Computed values

Calculations on NbIrCu intermetallic (Pnma, no. 62) with DFT-r2SCAN yield a shear modulus of elasticity of 73 GPa and a tensile modulus of 199 GPa.
Calculations on niobium monosulfide (P-6m2, no. 187) with DFT-r2SCAN yield a shear modulus of elasticity of 106 GPa and a tensile modulus of 269 GPa.
Calculations on WFe2Zn intermetallic (Fm-3m, no. 225) with DFT-r2SCAN yield a shear modulus of elasticity of 101 GPa and a tensile modulus of 255 GPa.
Calculations on Chevrel-phase CoMo3S4 (P-1, no. 2) with DFT-PBEsol yield a shear modulus of elasticity of 58 GPa and a tensile modulus of 150 GPa.
Calculations on WMoTe4 (P-6m2) with DFT-r2SCAN yield a shear modulus of elasticity of 21.9 GPa and a tensile modulus of 52 GPa.
Calculations on LiMnPd2 intermetallic (P-6m2, no. 187) with DFT-r2SCAN yield a shear modulus of elasticity of 33 GPa and a tensile modulus of 88 GPa.
With r²SCAN+U+rVV10, we obtain for the thallium iron iodide TlFeI3 (Pnma, no. 62) a shear modulus of elasticity of 12 GPa and a tensile modulus of 31 GPa.
Calculations on LiSr3RuO6 (R-3c) with DFT-r2SCAN yield a shear modulus of elasticity of 57 GPa and a tensile modulus of 144 GPa.
With r²SCAN+U+rVV10, we obtain for Cr4OF14 (C2/m, no. 12) a shear modulus of elasticity of 34 GPa and a tensile modulus of 80 GPa.
With r²SCAN+U, we obtain for NaCu3Mg2Ru2O12 (Pn-3, no. 201) a shear modulus of elasticity of 93 GPa and a tensile modulus of 238 GPa.
With DFT-r2SCAN, we obtain for the iron tungsten oxide Fe6WO12 (R-3, no. 148) a shear modulus of elasticity of 61 GPa and a tensile modulus of 162 GPa.
With DFT-PBEsol, we obtain for the manganese ruthenium nitride Mn3RuN (P-4m2, no. 115) a shear modulus of elasticity of 118 GPa and a tensile modulus of 297 GPa.